Calculations on L12-ordered Au3Cu with DFT-r2SCAN yield a length of lattice vector a of 4.010 Å. When it is measured, a = 3.98 Å (cubic, ordered).
Calculations on Au3O4 (P21/c) with DFT-r2SCAN yield a length of lattice vector a of 3.930 Å, a b of 9.101 Å, a lattice parameter c of 5.696 Å, a ρ of 11.10 g cm⁻³, an average nearest-neighbor distance of 2.035 Å and a cell angle beta (conventional cell) of 105.8 °.
Calculations on MgHg4Zn3S8 (P3m1, No. 156) with DFT-r2SCAN yield a length of lattice vector a of 4.003 Å and a lattice parameter c of 26.57 Å.
Calculations on Pd2Ni2AgIn5 (P3m1, No. 156) with DFT-r2SCAN yield a length of lattice vector a of 4.435 Å and a lattice parameter c of 10.88 Å.
With DFT-HSE06, we obtain for Cl-site S (site 1 of 2) in Rb4Cl3Br (I4/mmm, No. 139) (1/15 substitution) a length of lattice vector a of 6.761 Å, a lattice parameter c of 13.49 Å, a mean dopant–neighbour distance over the 6 closest atoms of 3.396 Å and a per-atom volume change ΔV/V_0 of 0.467 %.
With DFT-r2SCAN, we obtain for an ultrathin sheet of MnPdO4 a length of lattice vector a of 2.935 Å, a b of 5.123 Å and a vertical height h between the lowest and highest atoms of 1.958 Å.
With r2SCAN+D3(BJ), we obtain for In2Ga2Se5Te (Cm, No. 8) a length of lattice vector a of 19.77 Å, a b of 3.973 Å, a lattice parameter c of 6.884 Å, a ρ of 5.518 g cm⁻³, an average nearest-neighbor distance of 2.499 Å and a cell angle beta (conventional cell) of 97.11 °.
Calculations on LaNiN (P42/mmc) with DFT-r2SCAN yield a length of lattice vector a of 3.690 Å and a lattice parameter c of 7.247 Å.
With DFT-r2SCAN, we obtain for Ti5Al2CN2 (R-3m, No. 166) a length of lattice vector a of 3.017 Å and a lattice parameter c of 48.15 Å.
Calculations on N-site S in Mn3SnN (Pm-3m, No. 221) (1/7 substitution) with DFT-PBEsol yield a length of lattice vector a of 3.857 Å, a mean dopant–neighbour distance over the 6 closest atoms of 2.083 Å and a per-atom volume change ΔV/V_0 of 3.223 %.
With DFT-r2SCAN, we obtain for Cd substituting for Cu in AgCuF6 (R-3) (1 in 4) a length of lattice vector a of 5.042 Å, a lattice parameter c of 14.04 Å, a mean dopant–neighbour distance over the 6 closest atoms of 2.161 Å and a per-atom volume change ΔV/V_0 of 3.195 %.
With DFT-r2SCAN, we obtain for Zn-site In (8-fold site) in Ca4Zn3Sn (R-3m, No. 166) (1/12 substitution) a length of lattice vector a of 5.246 Å, a lattice parameter c of 25.90 Å, a mean dopant–neighbour distance over the 8 closest atoms of 3.257 Å and a per-atom volume change ΔV/V_0 of 1.060 %.
Calculations on N-site Si (site 2 of 3) in YWN3 (Pm, No. 6) (1/21 substitution) with DFT-r2SCAN yield a length of lattice vector a of 4.030 Å, a b of 3.655 Å, a lattice parameter c of 5.488 Å, an average distance from the impurity site to its closest neighbour of 1.782 Å and a per-atom volume change ΔV/V_0 of -0.327 %.
With DFT-r2SCAN, we obtain for Al-site Sn (next to 1 C and 3 N) in Al6C3N2 (R-3m, No. 166) (1/24 substitution) a length of lattice vector a of 3.275 Å, a lattice parameter c of 40.33 Å, a mean dopant–neighbour distance over the 4 closest atoms of 2.115 Å and a per-atom volume change ΔV/V_0 of 1.325 %.
Calculations on Ge-site Zn in Fe6AlGe (P4/mmm, No. 123) (1/4 substitution) with DFT-r2SCAN yield a length of lattice vector a of 3.642 Å, a lattice parameter c of 7.289 Å, a mean dopant–neighbour distance over the 12 closest atoms of 2.571 Å and a per-atom volume change ΔV/V_0 of -0.542 %.
Calculations on S substituting for Se (site 5 of 5) in Zr4SnSe5Te5 (P3m1) (1 in 20) with r2SCAN+D3(BJ) yield a length of lattice vector a of 3.893 Å, a lattice parameter c of 32.44 Å, a mean dopant–neighbour distance over the 3 closest atoms of 2.559 Å and a per-atom volume change ΔV/V_0 of -0.163 %.
Calculations on As-site Se (site 1 of 5) in As5Te7I (P1, No. 1) (1/10 substitution) with rev-vdW-DF2 yield a length of lattice vector a of 4.107 Å, a b of 7.370 Å, a lattice parameter c of 13.72 Å, a mean dopant–neighbour distance over the 3 closest atoms of 2.763 Å and a per-atom volume change ΔV/V_0 of 0.473 %.
Calculations on Sn3Te (P4/mmm, No. 123) with DFT-r2SCAN yield a length of lattice vector a of 4.389 Å and a lattice parameter c of 6.228 Å.
Calculations on CdHg4Zn3Te8 (Cmm2, No. 35) with DFT-r2SCAN yield a length of lattice vector a of 9.021 Å, a b of 9.023 Å and a lattice parameter c of 12.86 Å.
With DFT-PBEsol, we obtain for Bi substituting for Sn in SnGeN2 (Ima2) (1 in 8) a length of lattice vector a of 5.627 Å, a b of 7.706 Å, a lattice parameter c of 5.099 Å, a mean dopant–neighbour distance over the 3 closest atoms of 2.373 Å and a per-atom volume change ΔV/V_0 of 0.242 %.
With DFT-r2SCAN, we obtain for Sc4Pt2AuAg (R-3m, No. 166) a length of lattice vector a of 4.711 Å and a lattice parameter c of 23.18 Å.
Calculations on S-site As (next to 1 Mg and 3 Zn) in MgZn2S2Se (Cm, No. 8) (1/12 substitution) with DFT-r2SCAN yield a length of lattice vector a of 13.15 Å, a b of 3.970 Å, a lattice parameter c of 5.566 Å, a mean dopant–neighbour distance over the 4 closest atoms of 2.477 Å and a per-atom volume change ΔV/V_0 of 0.993 %.
With DFT-r2SCAN, we obtain for HgZn7S6Se2 (P3m1, No. 156) a length of lattice vector a of 3.894 Å and a lattice parameter c of 25.67 Å.
Calculations on Se-site I (next to 1 Nb and 2 Se) in a sheet of NbSe5 (1/30 substitution) with DFT-PBEsol yield a length of lattice vector a of 3.471 Å, a b of 12.80 Å, a vertical height h between the lowest and highest atoms of 4.370 Å, a mean dopant–neighbour distance over the 3 closest atoms of 3.068 Å and a per-atom area change ΔA/A_0 of 3.242 %.